DFT results

## Zr3TaWC5 (#8), Ta_{Zr}× center (site 3 of 3), 30 atoms per supercell, pure elements as reference
r²SCAN+SOC results
remark: doubtful: it includes the strain energy of another functional's geometry
formation energy: 0.57 eV